{"formula": "Ru (0001), bare", "case": "reaction [C3H5O]* + Ru(tmm)(CO)3 → [C3H5O]Ru(tmm)(CO)2* + CO (Ru(tmm)(CO)3 = tricarbonyl(trimethylenemethane)ruthenium) at a full inhibitor layer of acetone (bound by acetone → C3H5O* + ½ H2; 4.4 per nm²), less one molecule per cell,, cell footprint 1.57 nm², gas pressure set to 10 Pa", "xc": "transition-state theory on rev-vdW-DF2//r2SCAN+rVV10", "remark": "not checked against measurements; a lower path may exist; from a constrained structure, not a true saddle; the top may be a constrained point on the way into the layer; with estimated vibrations", "log10 of the rate constant from the adsorbed state in s⁻¹ at 250 °C": 8.1}
{"formula": "W(110) surface covered by half a monolayer of oxygen on triply coordinated sites in a (2×1) pattern", "case": "reaction Hf(NMe2)4 → Hf(NMe2)3* + NMe2* (Hf(NMe2)4 = tetrakis(dimethylamido)hafnium) at a full inhibitor layer of aniline (bound by aniline → C6H6N* + ½ H2; 3.5 per nm²), less one molecule per cell,, cell footprint 1.70 nm², gas pressure set to 10 Pa", "xc": "transition-state theory on optB88-vdW//r2SCAN+rVV10", "remark": "not checked against measurements; from a constrained structure, not a true saddle; with estimated vibrations", "log10 of the rate constant from the adsorbed state in s⁻¹ at 250 °C": -5.1}
{"formula": "hydroxylated monoclinic HfO2(-111), with 2.3 terminal OH and 2.3 bridging OH per nm²", "case": "reaction [C6H6N]* + Ru(EtCp)2 → EtCp* + [C6H6N]Ru(EtCp) (Ru(EtCp)2 = bis(ethylcyclopentadienyl)ruthenium) at a full inhibitor layer of aniline (bound by aniline + OH* → C6H6N* + H2O; 4.6 per nm²), less one molecule per cell,, 1.31 nm² cell, gas at 10 Pa", "xc": "transition-state theory on rev-vdW-DF2//r2SCAN+rVV10", "remark": "not checked against measurements; from a constrained structure, not a true saddle; with estimated vibrations", "log10 of the rate constant from the adsorbed state in s⁻¹ at 250 °C": -49.6}
{"formula": "bare Cu(111)", "case": "reaction HfCp2Me2 → HfC11H13* + CH3* (HfCp2Me2 = bis(cyclopentadienyl)dimethylhafnium) at a full inhibitor layer of 3-hexyne (bound by hexyne → C6H9* + ½ H2; 2.7 per nm²), 1.48 nm² cell, gas at 10 Pa", "xc": "transition-state theory on optB88-vdW//r2SCAN+rVV10", "remark": "not checked against measurements; a higher saddle may lie on the way; a surface atom is drawn up, over an unknown barrier; an unconfirmed saddle; with estimated vibrations", "log10 of the rate constant from the adsorbed state in s⁻¹ at 250 °C": -22.3}
{"formula": "amorphous SiO2 with 4.1 OH per nm²", "case": "reaction O-[C3H9Si]* + Mo(MeCp)(CO)2(NO) → O-Mo(CO)2(NO)* + [C3H9Si]MeCp (Mo(MeCp)(CO)2(NO) = dicarbonyl(methylcyclopentadienyl)(nitrosyl)molybdenum) at a full inhibitor layer of (dimethylamino)trimethylsilane (bound by SiMe3(NMe2) + H* → SiC3H9* + C2H7N; 2.8 per nm²), less one molecule per cell,, 1.45 nm² cell, gas at 10 Pa", "xc": "transition-state theory on rev-vdW-DF2//r2SCAN+rVV10", "remark": "not checked against measurements; a higher saddle may lie on the way; an unconfirmed saddle; one patch of a glass that a learned potential made; the slab has a lower form; with estimated vibrations", "log10 of the rate constant from the adsorbed state in s⁻¹ at 250 °C": -23.2}
{"formula": "O-terminated TiN(111) with 1 ML O on the sites of the next N layer and H on 1/3 of the O atoms", "case": "reaction Ru(C6H6)(chd) → C12H13Ru* + H* (by C-H scission; Ru(C6H6)(chd) = (benzene)(1,3-cyclohexadiene)ruthenium), cell footprint 0.93 nm², gas pressure set to 10 Pa", "xc": "transition-state theory on optB88-vdW//r2SCAN+rVV10", "remark": "r2SCAN+rVV10 missed its lab check on sticking probabilities; a higher saddle may lie on the way; a structure isn't fully relaxed; other bonds change too; with estimated vibrations", "log10 of the rate constant from the adsorbed state in s⁻¹ at 250 °C": -13.7}